Relaxed structures from a DFT study of the aqueous equilibrium [MoO3(C6H4O2)]²⁻ + C6H6O2 ⇌ [MoO2(C6H4O2)2]²⁻ + H2O; ligand, in any protonation state: catecholate

They can include metastable forms and fragments. Learned potentials proposed many of the starting structures.

A dissolved species (12 C, 8 H, 1 Mo and 6 O atoms, charge -2, singlet), relaxed in B3LYP-D4 in a continuum of water:
27
pbc="F F F"
Mo 1.623 -1.077 0.896
O 0.356 -2.557 0.434
C -0.974 -2.38 0.586
C -1.935 -3.333 0.249
C -3.292 -3.03 0.443
C -3.669 -1.786 0.963
C -2.704 -0.826 1.302
C -1.345 -1.118 1.121
O -0.328 -0.313 1.407
H -1.621 -4.297 -0.16
H -4.054 -3.77 0.183
H -4.728 -1.556 1.109
H -2.994 0.147 1.708
O 2.266 0.817 1.018
C 2.034 1.676 0.003
C 2.407 3.02 0.013
C 2.103 3.82 -1.102
C 1.432 3.271 -2.201
C 1.054 1.919 -2.211
C 1.358 1.108 -1.109
O 1.072 -0.183 -0.988
H 2.927 3.431 0.881
H 2.391 4.874 -1.105
H 1.197 3.9 -3.064
H 0.53 1.487 -3.068
O 1.996 -1.28 2.58
O 2.895 -1.96 0.111

A dissolved species (12 C, 10 H, 1 Mo and 7 O atoms, charge -2, singlet), relaxed in B3LYP-D4 in a continuum of water:
30
pbc="F F F"
Mo 2.476 0.853 -1.135
O 1.991 0.797 0.856
C 1.088 0.031 1.486
C -0.088 0.584 2.017
C -1.036 -0.213 2.664
C -0.815 -1.589 2.792
C 0.353 -2.158 2.274
C 1.303 -1.363 1.626
O 2.441 -1.955 1.154
H -0.248 1.658 1.896
H -1.947 0.24 3.063
H -1.55 -2.224 3.294
H 0.542 -3.231 2.362
O 0.893 -0.508 -1.356
C -0.354 -0.036 -1.383
C -1.505 -0.829 -1.431
C -2.768 -0.216 -1.414
C -2.876 1.179 -1.354
C -1.727 1.982 -1.306
C -0.46 1.383 -1.317
O 0.696 2.037 -1.244
H -1.405 -1.917 -1.467
H -3.669 -0.834 -1.447
H -3.863 1.649 -1.34
H -1.804 3.072 -1.249
O 2.526 0.929 -3.111
O 3.393 2.308 -0.948
O 3.562 -0.504 -0.933
H 1.96 0.263 -3.53
H 2.89 -1.39 0.482

A dissolved species (12 C, 10 H, 1 Mo and 7 O atoms, charge -2, singlet), relaxed in B3LYP-D4 in a continuum of water:
30
pbc="F F F"
Mo 1.632 -0.603 1.624
O 0.79 1.317 0.884
C -0.351 1.671 1.479
C -1.095 2.82 1.181
C -2.289 3.075 1.874
C -2.746 2.189 2.855
C -2.015 1.029 3.156
C -0.825 0.774 2.471
O -0.058 -0.313 2.68
H -0.732 3.507 0.411
H -2.864 3.975 1.64
H -3.677 2.395 3.391
H -2.36 0.324 3.917
O 0.323 -1.271 0.099
C 0.428 -1.466 -1.216
C 0.538 -2.763 -1.756
C 0.607 -2.979 -3.135
C 0.58 -1.888 -4.01
C 0.493 -0.589 -3.498
C 0.423 -0.364 -2.118
O 0.332 0.915 -1.668
H 0.551 -3.605 -1.057
H 0.682 -3.998 -3.523
H 0.632 -2.041 -5.091
H 0.478 0.277 -4.166
O 1.794 -2.196 2.275
O 2.753 0.328 2.569
O 2.891 -0.536 0.115
H 0.495 0.987 -0.681
H 2.59 -0.969 -0.701

A dissolved species (12 C, 8 H, 1 Mo and 6 O atoms, charge -2, singlet), relaxed in B3LYP-D4 in a continuum of water:
27
pbc="F F F"
Mo 0.044 -1.624 -1.432
O -1.005 -1.013 0.356
C -2.043 -0.209 0.155
C -2.841 0.371 1.151
C -3.917 1.193 0.784
C -4.2 1.447 -0.564
C -3.403 0.879 -1.571
C -2.334 0.06 -1.208
O -1.498 -0.53 -2.089
H -2.618 0.171 2.202
H -4.54 1.641 1.563
H -5.04 2.09 -0.837
H -3.605 1.068 -2.629
O 1.566 -2.095 -0.218
C 2.362 -1.122 0.276
C 3.407 -1.345 1.171
C 4.162 -0.25 1.624
C 3.859 1.044 1.183
C 2.806 1.27 0.284
C 2.05 0.185 -0.182
O 1.037 0.25 -1.037
H 3.626 -2.362 1.506
H 4.984 -0.413 2.325
H 4.449 1.892 1.541
H 2.567 2.279 -0.063
O 0.69 -1.638 -3.044
O -0.564 -3.24 -1.248

A dissolved species (12 C, 10 H, 1 Mo and 7 O atoms, charge -2, singlet), relaxed in B3LYP-D4 in a continuum of water:
30
pbc="F F F"
Mo -0.104 -2.499 -1.326
O -1.649 -2.218 1.949
C -1.735 -0.89 1.634
C -1.818 0.04 2.674
C -1.934 1.407 2.398
C -1.968 1.848 1.071
C -1.885 0.921 0.029
C -1.764 -0.455 0.286
O -1.685 -1.34 -0.718
H -1.785 -0.324 3.704
H -1.996 2.122 3.222
H -2.054 2.913 0.844
H -1.897 1.247 -1.014
O 0.93 -1.354 0.133
C 1.378 -0.156 -0.23
C 1.979 0.77 0.631
C 2.392 2.015 0.131
C 2.209 2.334 -1.219
C 1.605 1.414 -2.091
C 1.183 0.173 -1.602
O 0.562 -0.761 -2.324
H 2.109 0.514 1.686
H 2.859 2.739 0.805
H 2.533 3.306 -1.6
H 1.448 1.657 -3.146
O -1.002 -2.948 -2.738
O -0.385 -3.705 -0.097
O 1.643 -3.288 -1.831
H -1.31 -2.745 1.192
H 2.142 -2.738 -2.454

A dissolved species with 12 outer waters (12 C, 32 H, 1 Mo and 18 O atoms, charge -2, singlet), relaxed in B3LYP-D4 in a continuum of water:
63
pbc="F F F"
Mo -1.113 -1.033 -0.664
O 0.757 -0.201 -1.331
C 1.779 -1.054 -1.396
C 3.099 -0.731 -1.734
C 4.063 -1.75 -1.78
C 3.723 -3.076 -1.488
C 2.403 -3.407 -1.14
C 1.446 -2.395 -1.095
O 0.148 -2.59 -0.76
H 3.361 0.303 -1.964
H 5.093 -1.5 -2.048
H 4.483 -3.859 -1.527
H 2.118 -4.436 -0.907
O -0.183 -0.543 1.23
C -0.398 0.691 1.669
C 0.109 1.244 2.851
C -0.219 2.568 3.188
C -1.043 3.337 2.356
C -1.555 2.792 1.166
C -1.231 1.477 0.835
O -1.671 0.848 -0.276
H 0.752 0.641 3.497
H 0.171 2.998 4.113
H -1.29 4.366 2.629
H -2.199 3.375 0.504
O -1.801 -0.889 -2.239
O -2.254 -2.04 0.176
O -3.096 -1.641 2.796
H -2.356 -1.764 3.436
H -2.725 -1.844 1.91
O 2.146 3.373 1.03
H 2.22 4.34 1.01
H 1.439 3.196 1.676
O 0.88 -2.448 2.784
H 0.598 -3.259 2.305
H 0.553 -1.712 2.203
O -0.122 -4.516 1.165
H -0.078 -3.886 0.407
H 0.505 -5.218 0.937
O -3.98 0.911 2.585
H -3.606 -0.003 2.703
H -3.206 1.48 2.447
O 2.517 2.365 -3.883
H 2.19 2.479 -2.955
H 2.592 3.263 -4.238
O 0.444 -1.548 -4.594
H 1.063 -1.682 -5.326
H 0.299 -0.571 -4.567
O -1.243 2.535 -2.466
H -0.344 2.71 -2.105
H -1.604 1.915 -1.797
O -5.034 0.687 0.03
H -5.98 0.879 0.103
H -4.688 0.784 0.95
O 0.06 1.187 -4.586
H -0.498 1.569 -3.871
H 0.944 1.591 -4.429
O 1.329 2.415 -1.446
H 1.62 2.752 -0.569
H 1.144 1.445 -1.332
O -1.044 -1.963 4.632
H -0.297 -2.202 4.021
H -1.191 -2.754 5.173

A dissolved species with 12 outer waters (12 C, 32 H, 1 Mo and 18 O atoms, charge -2, singlet), relaxed in B3LYP-D4 in a continuum of water:
63
pbc="F F F"
Mo -0.699 0.939 0.035
O 1.063 1.877 -0.762
C 1.958 1.05 -1.297
C 3.23 1.402 -1.763
C 4.06 0.408 -2.309
C 3.632 -0.923 -2.388
C 2.36 -1.286 -1.917
C 1.539 -0.299 -1.376
O 0.31 -0.527 -0.864
H 3.561 2.441 -1.702
H 5.053 0.682 -2.674
H 4.287 -1.685 -2.815
H 2.01 -2.319 -1.963
O 0.695 0.622 1.661
C 0.777 1.627 2.527
C 1.653 1.708 3.616
C 1.625 2.847 4.435
C 0.74 3.9 4.176
C -0.14 3.832 3.083
C -0.117 2.697 2.273
O -0.895 2.53 1.181
H 2.347 0.887 3.813
H 2.308 2.91 5.287
H 0.732 4.781 4.821
H -0.835 4.645 2.859
O -1.671 1.651 -1.221
O -1.774 -0.248 0.728
O -0.71 -3.026 -1.098
H -0.346 -2.114 -0.998
H -1.595 -2.983 -0.674
O -0.675 0.879 -3.844
H -0.919 1.284 -2.99
H -0.962 -0.058 -3.749
O 2.106 4.145 0.361
H 1.663 4.215 1.221
H 1.721 3.328 -0.042
O -3.215 -3.609 2.694
H -2.41 -3.051 2.863
H -2.902 -4.525 2.753
O -5.439 -1.309 -0.775
H -4.692 -1.819 -0.371
H -5.816 -0.795 -0.045
O -1.825 -1.647 -3.483
H -1.447 -2.188 -2.762
H -2.563 -1.139 -3.065
O 0.763 -3.423 1.376
H 0.315 -3.381 0.505
H 1.447 -2.71 1.355
O 2.551 -1.319 1.545
H 2.98 -1.201 0.683
H 1.894 -0.574 1.599
O -3.701 0.076 -2.441
H -4.338 -0.322 -1.804
H -3.101 0.643 -1.915
O -1.051 -1.967 2.875
H -0.384 -2.517 2.395
H -1.3 -1.29 2.211
O 1.864 1.199 -4.838
H 0.973 1.078 -4.428
H 2.48 1.153 -4.089
O -3.185 -2.514 0.145
H -3.266 -2.995 1.003
H -2.727 -1.672 0.381
